Simulation summary

According to r2SCAN, AcLaTl2Te3Se (Cm) (Cm order with 50% unlike pairs) has a hole mass (harmonic mean over directions) of 0.304 m_e and an energy relative to the Pm order of 4.582 meV/atom.

According to r2SCAN, Nb2VN3 (R32) (uniaxial strain ∥ [1-100]: +2.4%) has a theoretical band gap of 0.00 eV.

According to TM, MoAg (Pmma) has an energy of formation of 0.50 eV/atom.

According to SG4, YScSe (P4/nmm) (keeping the YScTe lattice) has a theoretical band gap of 0.00 eV.

According to r2SCAN, Cu2InGaS4 (I-42m) (at 3 GPa) has a theoretical smallest direct gap of 0.746 eV.

At the r2SCAN level, Mo4Co3Pt3 (P3m1) shows a density of 13.25 g/cm³, a mean distance to the nearest neighbour of 2.654 Å, a lattice constant a of 2.731 Å, a lattice constant c of 22.23 Å and a mean distance from the Pt site to its 12 nearest neighbours of 2.716 Å.

At the HSEsol level, Mg2ZnHgSSe3 (Pm) (at p = 1 GPa) shows a theoretical band gap of 1.78 eV.

According to PBEsol, Sn7Ge4C (P3m1) has a density of states within about 0.4 eV of the Fermi level of 0.220 states/eV per atom.